Sc4CoAg (F-43m) was studied in DFT-r2SCAN, where its electrons outside the atoms per formula unit equals 0.31.
Within r2SCAN+rVV10, C10H14N8O5 (Pmmn) is found to have an electrons per atom (filled shells, N 2p) of 3.6 and a band centre from the valence band top (filled shells, N 2p) of -4.86 eV.
NaCo2(SO3)2(OH)·H2O (P-1) was studied in r2SCAN+U+rVV10, where its elastic constant (C11) equals 134 GPa, its elastic constant (C12) equals 38.4 GPa, its elastic constant (C13) equals 32.8 GPa, its elastic constant (C22) equals 72.5 GPa, its elastic constant (C23) equals 41.4 GPa and its elastic constant (C33) equals 90.0 GPa.
Within DFT-r2SCAN, alpha′-Eu2SiO4 is found to have a gap slope with pressure of 25.8 meV/GPa, a calculated gap slope with log volume of -2.27 eV, a calculated least direct gap slope with log volume of -2.27 eV, a log moment slope with log volume of 0.01 and a hydrostatic bulk modulus of 88.1 GPa.
Within r2SCAN+rVV10, WO(SO4)2 (P21/c) is found to have a bulk modulus of 18 GPa.
Rh2AuAl3 (P4/mmm) was studied in DFT-r2SCAN, where its field gradient Vzz (Rh) equals 1.74 ×10²¹ V/m² and its field gradient's asymmetry (Rh) equals 0.00.
Sr2Ag6Zn3 (R-3c) was studied in DFT-r2SCAN, where its field gradient Vzz (Sr) equals 1.92 ×10²¹ V/m², its field gradient's asymmetry (Sr) equals 0.00, its quadrupole coupling size (Sr) equals 14.1 MHz, its highest NQR line (Sr) equals 2.36 MHz, its field gradient Vzz (Ag) equals 8.30 ×10²¹ V/m² and its field gradient's asymmetry (Ag) equals 0.78.
Within DFT-r2SCAN, SrIr2Al10 (Cmcm) is found to have a mean interband ε2 from 800 to 2500 nm of 35.
CuMn5S8 (F-43m) was studied in DFT-r2SCAN, where its mean Bader basin volume (Cu) equals 13.9 Å³, its mean Bader basin volume (Mn) equals 10.5 Å³ and its mean Bader basin volume (S) equals 23.2 Å³.
Within DFT-r2SCAN, CuInZrTe2S (Cmcm) is found to have a mean Bader basin volume (Cu) of 13.8 Å³, a mean Bader basin volume (In) of 26.3 Å³, a mean Bader basin volume (Zr) of 14.3 Å³, a mean Bader basin volume (Te) of 36.0 Å³ and a mean Bader basin volume (S) of 23.8 Å³.
Within GW (G₀W₀@r2SCAN), Ba2FeTaO6 (Fm-3m) is found to have a calculated least direct gap of 3.45 eV, a calculated band gap with spin-orbit coupling of 3.38 eV, a quasiparticle weight at valence top of 0.75 and a quasiparticle weight at conduction bottom of 0.66.
Within DFT-r2SCAN, VCrMn3 (Cmcm) is found to have a largest spin moment within a sphere of 3.57 μB.
Within DFT-r2SCAN, YAg2Al3 (P6/mmm) is found to have a field gradient Vzz (Y) of 3.89 ×10²¹ V/m², a field gradient's asymmetry (Y) of 0.00, a field gradient Vzz (Ag) of -3.68 ×10²¹ V/m², a field gradient's asymmetry (Ag) of 0.00, a field gradient Vzz (Al) of -0.36 ×10²¹ V/m² and a field gradient's asymmetry (Al) of 0.66.
Within r2SCAN+rVV10, ordered SnTe0.25S0.75 (Pm) is found to have a nearest neighbours (Sn–S) of 2.61 Å and a nearest neighbours (Sn–Te) of 2.91 Å.
Ba2Rh3Bi4 (Fmmm) was studied in r2SCAN+rVV10, where its mean Bader basin volume (Ba) equals 26.8 Å³, its mean Bader basin volume (Rh) equals 21.5 Å³ and its mean Bader basin volume (Bi) equals 31.1 Å³.
Ba2CdAs2 (Cmc21) was studied in r2SCAN+rVV10, where its mean Bader charge (Ba) equals 1.30 e, its mean Bader charge (Cd) equals 0.29 e and its mean Bader charge (As) equals -1.45 e.
Within r2SCAN+U+rVV10, MnGe5Cl12 (C2/m) is found to have a hole mass (at 2° from a) of 1.8 m_e, a hole mass (along b) of 1.9 m_e and a hole mass (at 2° from the normal to the ab plane) of 9.5 m_e.
In2ThCl6 (P21/c) was studied in r2SCAN+rVV10 shifted to the HSE06 gap, where its refractive index at 589 nm (at 11° from c) equals 1.98, its refractive index at 589 nm (along b) equals 1.99 and its refractive index at 589 nm (at 45° from a) equals 1.99.
Ba3Fe2IrO9 (P63mc) was studied in DFT-HSE06, where its calculated least direct gap equals 1.81 eV.
Within r2SCAN+rVV10, K2MgHfTe4 (P2/m) is found to have a formation energy of -1.14 eV/atom.
PdPt3B2 (Pm) was studied in DFT-r2SCAN, where its reflectance (450 nm) equals 46 %, its reflectance (550 nm) equals 47 %, its reflectance (633 nm) equals 48 % and its reflectance (650 nm) equals 48 %.
C24H31KN4O16 (P-1) was studied in r2SCAN+rVV10, where its field gradient Vzz (K) equals 2.09 ×10²¹ V/m², its field gradient's asymmetry (K) equals 0.75, its quadrupole coupling size (K) equals 3.04 MHz and its highest NQR line (K) equals 1.66 MHz.
La8GaGe2 (C2/m) was studied in DFT-r2SCAN, where its states at the Fermi level per eV per atom of its element (La 5d) equals 0.89, its states at the Fermi level per eV per atom of its element (La 4f) equals 0.11, its states at the Fermi level per eV per atom of its element (Ga 4s) equals 0.018, its states at the Fermi level per eV per atom of its element (Ga 4p) equals 0.33, its states at the Fermi level per eV per atom of its element (Ge 4s) equals 0.026 and its states at the Fermi level per eV per atom of its element (Ge 4p) equals 0.22.
La2InSb4 (P-4m2) was studied in r2SCAN+rVV10, where its unscreened plasma energy of free electrons equals 3.87 eV, its least unscreened plasma energy over polarisations equals 1.52 eV, its lowest plasmon equals 13.71 eV, its sunlight absorbed by an opaque piece equals 51 %, its daylight through a 10 nm film equals 27 % and its width of hyperbolic range equals 0.00 eV.